Calculated properties

fluorinated monoclinic HfO2(-111), with 18.3 F per nm², reaction Hf* + 4 F* + 4 CH3OH(g) → Hf vacancy + Hf(OCH3)4(g) + 4 HF(g) at a top Hf atom (originally bonded to already come out onto the surface, 6.3 Å from its site, and has 6 F), in a rebuilt form of the surface, 1.31 nm² cell by ωB97M-V//r2SCAN+rVV10 (remark: r2SCAN+rVV10 missed its lab check on which materials etch; the surface has many rebuilt forms, and lower ones may exist; the surface is metastable, as it has a lower form) => ΔE_overall per atom removed 4.73 eV
chlorinated monoclinic HfO2(-111), with 9.2 Cl per nm², reaction Hf* + 4 Cl* + 4 CH4(g) → Hf vacancy + Hf(CH3)4(g) + 4 HCl(g) at a top Hf atom (originally bonded to 4 O and 3 Cl), 1.31 nm² cell by HSE06-D3(BJ)//r2SCAN+rVV10 (remark: r2SCAN+rVV10 missed its lab check on which materials etch; includes the strain of a crowded layer; may include a rearrangement of the surface) => ΔE_overall per atom removed 10.73 eV
β-ZrF4(100) + 1 ZrF4 unit, reaction Zr* + 4 F* + 4 SiCl4(g) → ZrCl4(g) + 4 SiFCl3(g) at the added Zr atom (originally bonded to 6 F), 1.54 nm² slab cell by HSE06-D3(BJ)//r2SCAN+rVV10 (remark: r2SCAN+rVV10 missed its lab check on which materials etch) => ΔE_overall per atom removed 0.45 eV
(0001)-oriented LaF3 surface, reaction La* + 3 F* + 2 CH3OH(g) → La vacancy + LaF(OCH3)2(g) + 2 HF(g) at a top La atom (originally bonded to 9 F), 1.33 nm² slab cell by HSE06-D3(BJ)//r2SCAN+rVV10 (remark: r2SCAN+rVV10 missed its lab check on which materials etch) => ΔE_overall per atom removed 7.09 eV
(110)-oriented ZnF2 surface, reaction Zn* + 2 F* + 2 HNMe2(g) → Zn vacancy + Zn(NMe2)2(g) + 2 HF(g) at a top Zn atom (originally bonded to 5 F), 1.65 nm² slab cell by RPBE//r2SCAN+rVV10 (remark: r2SCAN+rVV10 missed its lab check on which materials etch) => ΔE_overall per atom removed 3.19 eV
amorphous Al2O3 (7.2 F nm⁻²), reaction Al* + 3 F* + 2 CH4(g) → Al vacancy + AlF(CH3)2(g) + 2 HF(g) at a top Al atom (originally bonded to 2 O and 2 F), 1.11 nm² slab cell by ωB97M-V//r2SCAN+rVV10 (remark: r2SCAN+rVV10 missed its lab check on which materials etch; one patch of a glass that a learned potential made; the surface is metastable, as it has a lower form) => ΔE_overall per atom removed 6.83 eV
(001)-oriented CuCl2 surface, reaction Cu* + 2 Cl* + 2 HCOOH(g) → Cu vacancy + Cu(HCOO)2(g) + 2 HCl(g) at a top Cu atom (originally bonded to 4 Cl), 1.67 nm² slab cell by HSE06-D3(BJ)//r2SCAN+rVV10 (remark: r2SCAN+rVV10 missed its lab check on which materials etch; a lower magnetic state may exist; its electronic state is in doubt) => ΔE_overall per atom removed 3.94 eV
5-fold site of α-AlF3(01-12), reaction Al* + 3 F* + 2 SiBr4(g) → Al vacancy + AlFBr2(g) + 2 SiFBr3(g) at a top Al atom (originally bonded to 5 F), 1.92 nm² slab cell by r2SCAN+rVV10 (remark: this method missed its lab check on which materials etch) => ΔE_overall per atom removed 5.04 eV
periodic bulk crystal of HfF4 (C2/c), etch reaction HfF4(s) + pyridine(g) → HfF4(py)(g) (py = pyridine) by RPBE//r2SCAN+rVV10 (remark: only r2SCAN+rVV10 has a lab check's verdict) => ΔE_overall per atom removed -0.21 eV
periodic bulk crystal of NiCl2 (R-3m), etch reaction NiCl2(s) + H(Me2amd)(g) → NiCl(Me2amd)(g) + HCl(g) (Me2amd = N,N'-dimethylacetamidinate) by HSE06-D3(BJ)//r2SCAN+rVV10 (remark: only r2SCAN+rVV10 has a lab check's verdict) => ΔE_overall per atom removed 2.66 eV
(-111)-oriented β-ZrF4 surface, reaction Zr* + 4 F* + 3 Hacac(g) → Zr vacancy + ZrF(acac)3(g) + 3 HF(g) at a top Zr atom (originally bonded to 6 F), 1.80 nm² slab cell by ωB97M-V//r2SCAN+rVV10 (remark: r2SCAN+rVV10 missed its lab check on which materials etch) => ΔE_overall per atom removed 2.33 eV
(10-14)-oriented CoCl2 surface, reaction Co* + 2 Cl* + pyridine(g) → Co vacancy + CoCl2(py)(g) (py = pyridine) at a top Co atom (originally bonded to 5 Cl), 1.49 nm² slab cell by ωB97M-V//r2SCAN+rVV10 (remark: not checked against measurements) => ΔE_overall per atom removed 1.76 eV
periodic bulk crystal of ZnCl2 (Pna21), etch reaction ZnCl2(s) + 2 HCOOH(g) → Zn(HCOO)2(g) + 2 HCl(g) by HSE06-D3(BJ)//r2SCAN+rVV10 (remark: only r2SCAN+rVV10 has a lab check's verdict) => ΔE_overall per atom removed 2.56 eV
periodic bulk crystal of ZnO (P63mc), etch reaction ZnO(s) + 2 Hacac(g) → Zn(acac)2(g) + H2O(g) by RPBE//r2SCAN+rVV10 (remark: only r2SCAN+rVV10 has a lab check's verdict) => ΔE_overall per atom removed -0.16 eV
fluorinated β-Ga2O3(010), with 11.6 F per nm², reaction Ga* + 3 F* + 2 PMe3(g) → Ga vacancy + GaF3(PMe3)2(g) at a top Ga atom (originally bonded to 3 F and 2 O), 1.37 nm² cell by ωB97M-V//r2SCAN+rVV10 (remark: not checked against measurements; the surface is metastable, as it has a lower form) => ΔE_overall per atom removed 2.52 eV
ScF3(100) surface at its five-coordinated site, reaction Sc* + 3 F* + HNMe2(g) → Sc vacancy + ScF2(NMe2)(g) + HF(g) at a top Sc atom (originally bonded to 5 F), 1.62 nm² slab cell by HSE06-D3(BJ)//r2SCAN+rVV10 (remark: r2SCAN+rVV10 missed its lab check on which materials etch; the vacancy's form may be peculiar to r2SCAN+rVV10) => ΔE_overall per atom removed 7.00 eV
MgCl2(10-14), reaction Mg* + 2 Cl* + iPrOH(g) → Mg vacancy + MgCl(OiPr)(g) + HCl(g) at a top Mg atom (originally bonded to 5 Cl), 1.56 nm² cell by RPBE//r2SCAN+rVV10 (remark: r2SCAN+rVV10 missed its lab check on which materials etch) => ΔE_overall per atom removed 2.85 eV
six-coordinated surface site of GaF3(01-12), reaction Ga* + 3 F* + 2 HCl(g) → Ga vacancy + GaFCl2(g) + 2 HF(g) at a top Ga atom (originally bonded to 6 F), 2.01 nm² slab cell by HSE06-D3(BJ)//r2SCAN+rVV10 (remark: r2SCAN+rVV10 missed its lab check on which materials etch) => ΔE_overall per atom removed 3.19 eV
HfOF2 in amorphous form, reaction Hf* + 4 F* + 4 Hhfac(g) → Hf vacancy + Hf(hfac)4(g) + 4 HF(g) at a top Hf atom (originally bonded to 6 F), 1.39 nm² slab cell by r2SCAN+rVV10 (remark: this method missed its lab check on which materials etch; one site of one small amorphous model) => ΔE_overall per atom removed 2.22 eV
fluorinated (111) surface of cubic bixbyite In2O3, 3.4 F atoms/nm², reaction In* + 3 F* + 2 HBr(g) → In vacancy + InFBr2(g) + 2 HF(g) at a top In atom (originally bonded to 3 O and 3 F), 1.78 nm² slab cell by rev-vdW-DF2//r2SCAN+rVV10 (remark: r2SCAN+rVV10 missed its lab check on which materials etch) => ΔE_overall per atom removed 3.89 eV